Calculated properties

According to HSE06, an As–Ga defect pair (As_{Ge}–Ga_{Ge}) in alpha-germanium (remark: shallow levels aren't counted) has a sole stable charge state q of 0 e.